{"compound": "wurtzite Ga0.75Sc0.25N with Lu on 8.33% of the cation sites", "system": "stress-free, one quasi-random Ga32Sc12Lu4N48 cell, single domain", "method": "r2SCAN+rVV10", "remark": "this method missed its lab check", "d33 [pm/V]": 14.3, "d31 [pm/V]": -5.5, "d15 [pm/V]": -3.5, "effective thin-film piezoelectric constant d33,f, clamped in plane, along c [pm/V]": 8.36}
{"compound": "w-Al0.75Sc0.25N:(Hf,C) with Hf substituting 8.33% of cations and C substituting 8.33% of anions", "system": "fully relaxed, single Al32Sc12Hf4C4N44 SQS, single domain", "method": "DFT-PBEsol", "remark": "the same calculation in r2SCAN+rVV10 missed its lab check", "d33 [pm/V]": 25.6, "d31 [pm/V]": -9.2, "d15 [pm/V]": -2.2, "effective thin-film piezoelectric constant d33,f, clamped in plane, along c [pm/V]": 13.82}
{"compound": "polar orthorhombic (Pca21) ZrO2 with La on 6.25% of the cation sites and Mo on 3.12% of the cation sites", "system": "stress-free, one quasi-random Zr29La2MoO64 cell, single domain, axis 1 the long one and 3 along the polarization as counted from fluorite", "method": "DFT (LDA)", "remark": "not checked against measurements", "d33 [pm/V]": -4.5, "d31 [pm/V]": -2.0, "d32 [pm/V]": -2.4, "d15 [pm/V]": -2.3, "d24 [pm/V]": 10.4, "effective thin-film piezoelectric constant d33,f, clamped in plane, along c [pm/V]": -6.10}
{"compound": "polar orthorhombic (Pca21) ZrO2 with Fe on 18.8% of the cation sites and compensating vacancies on 4.69% of the O sites", "system": "stress-free, one quasi-random Zr26Fe6O61 cell, single domain, axis 1 the long one and 3 along the polarization as counted from fluorite", "method": "DFT-PBEsol", "remark": "not checked against measurements; the gap is narrow, which makes responses unsure", "d33 [pm/V]": -4.9, "d31 [pm/V]": -8.0, "d32 [pm/V]": -2.8, "d15 [pm/V]": -7.7, "d24 [pm/V]": 9.0, "effective thin-film piezoelectric constant d33,f, clamped in plane, along c [pm/V]": -7.36}
{"compound": "w-Ga0.75Sc0.25N:La with La at 4.17% of cation sites", "system": "fully relaxed, single Ga34Sc12La2N48 SQS, single domain", "method": "DFT (r2SCAN)", "remark": "the same calculation in r2SCAN+rVV10 missed its lab check", "d33 [pm/V]": 9.9, "d31 [pm/V]": -4.0, "d15 [pm/V]": -4.2, "effective thin-film piezoelectric constant d33,f, clamped in plane, along c [pm/V]": 6.23}
{"compound": "Ce-alloyed polar Pca2₁ HfO2 with Ce on 12.5% of cation sites", "system": "cell and ions relaxed to zero stress, single Hf28Ce4O64 SQS cell, single-domain state, 1 along the long axis, 3 along P measured from the fluorite phase", "method": "DFT (r2SCAN)", "remark": "not checked against measurements", "d33 [pm/V]": -2.1, "d31 [pm/V]": -3.8, "d32 [pm/V]": -1.4, "d15 [pm/V]": -3.0, "d24 [pm/V]": 7.0, "effective thin-film piezoelectric constant d33,f, clamped in plane, along c [pm/V]": -3.66}
{"compound": "wurtzite-type GaN with beryllium substituted on 8.33% and germanium on 8.33% of the cation sites", "system": "fully relaxed, single Ga40Be4Ge4N48 SQS, single domain", "method": "DFT (LDA)", "remark": "the same calculation in r2SCAN+rVV10 missed its lab check", "d33 [pm/V]": 2.4, "d31 [pm/V]": -1.3, "d15 [pm/V]": -2.9, "effective thin-film piezoelectric constant d33,f, clamped in plane, along c [pm/V]": 1.78}
{"compound": "polar orthorhombic ZrO2 (space group 29) with cation-site Bi at 12.5% and compensating O vacancies on 3.12% of the O sublattice", "system": "cell and ions relaxed to zero stress, single Zr28Bi4O62 SQS cell, single-domain state, 1 along the long axis, 3 along P measured from the fluorite phase", "method": "DFT (r2SCAN)", "remark": "not checked against measurements; uncertain, as one strain is very soft", "d33 [pm/V]": -2.8, "d31 [pm/V]": -5.8, "d32 [pm/V]": -4.1, "d15 [pm/V]": -11.2, "d24 [pm/V]": 9.4}
{"compound": "Y,F-codoped polar orthorhombic HfO2 (Pca2₁) with Y on 12.5% of cation sites and F on 6.25% of anion sites", "system": "cell and ions relaxed to zero stress, single Hf28Y4O60F4 SQS cell, single-domain state, 1 along the long axis, 3 along P measured from the fluorite phase", "method": "r2SCAN+rVV10", "remark": "not checked against measurements", "d33 [pm/V]": -2.0, "d31 [pm/V]": -1.5, "d32 [pm/V]": -1.8, "d15 [pm/V]": -1.5, "d24 [pm/V]": 6.9, "effective thin-film piezoelectric constant d33,f, clamped in plane, along c [pm/V]": -3.05}
{"compound": "polar orthorhombic (Pca21) ZrO2 with Zn on 3.12% of the cation sites and Mo on 3.12% of the cation sites", "system": "cell and ions relaxed to zero stress, single Zr30ZnMoO64 SQS cell, single-domain state, 1 along the long axis, 3 along P measured from the fluorite phase", "method": "hybrid DFT (HSE06)", "remark": "not checked against measurements", "d33 [pm/V]": -2.1, "d31 [pm/V]": -10.1, "d32 [pm/V]": -2.5, "d15 [pm/V]": -7.9, "d24 [pm/V]": 6.6, "effective thin-film piezoelectric constant d33,f, clamped in plane, along c [pm/V]": -4.77}
{"compound": "polar orthorhombic Hf0.5Zr0.5O2 (space group 29) with cation-site Mn at 9.38% and compensating O vacancies on 4.69% of the O sublattice", "system": "cell and ions relaxed to zero stress, single Zr15Hf14Mn3O61 SQS cell, single-domain state, 1 along the long axis, 3 along P measured from the fluorite phase", "method": "r2SCAN+rVV10", "remark": "not checked against measurements", "d33 [pm/V]": -2.4, "d31 [pm/V]": 2.0, "d32 [pm/V]": -3.4, "d15 [pm/V]": 2.4, "d24 [pm/V]": 12.3, "effective thin-film piezoelectric constant d33,f, clamped in plane, along c [pm/V]": -2.97}
{"compound": "wurtzite ZnO with 50% Mg on the cation sublattice, the Mg atoms occupying only every other basal plane", "system": "fully relaxed Zn24Mg24O48 supercell, single-domain", "method": "DFT (LDA)", "remark": "the same calculation in r2SCAN+rVV10 missed its lab check", "d33 [pm/V]": 18.1, "d31 [pm/V]": -7.8, "d15 [pm/V]": -10.6, "effective thin-film piezoelectric constant d33,f, clamped in plane, along c [pm/V]": 8.75}